Simulation summary

| Compound | Symmetry | System | Method | Remark | Result |
|---|---|---|---|---|---|
| AlGa3P3As | Cm, #8 | (010) plane strained biaxially by +3%, remaining dimensions unchanged | GGA-PBE | - | directional harmonic mean hole mass ⟨1/mh*⟩⁻¹ 0.145 m_e; strain energy 21.20 meV per atom; mean in-plane stress σ∥ (positive = tensile) 4.854 GPa |
| Mg3Pb3Zn2S8 | C2/m | - | GLLB-SC | - | directional harmonic mean hole mass ⟨1/mh*⟩⁻¹ 0.408 m_e |
| Zn2STe | R3m, #160 | (0001) in-plane biaxial strain of +1.6% | GLLB-SC | - | directional harmonic mean hole mass ⟨1/mh*⟩⁻¹ 0.253 m_e |
| ScGaO3 | P3m1, #156 | - | WC | - | directional harmonic mean hole mass ⟨1/mh*⟩⁻¹ 0.900 m_e |
| ZnPbSeTe | P3m1, #156 | - | GGA-PBEsol | - | directional harmonic mean hole mass ⟨1/mh*⟩⁻¹ 0.342 m_e |
| AlGa2P3 | Cmc2_1, #36 | (100) plane strained biaxially by +2.4%, remaining dimensions unchanged | GGA-PBEsol | - | directional harmonic mean hole mass ⟨1/mh*⟩⁻¹ 0.281 m_e; strain energy 14.05 meV per atom; mean in-plane stress σ∥ (positive = tensile) 4.552 GPa |
| rock-salt lithium chloride | Fm-3m, #225 | at a pressure of 6 GPa | RPBE | - | directional harmonic mean hole mass ⟨1/mh*⟩⁻¹ 1.209 m_e |
| Al2InGaO6 | R3 | at 6 GPa | BLYP+D3 | doubtful | directional harmonic mean hole mass ⟨1/mh*⟩⁻¹ 2.056 m_e |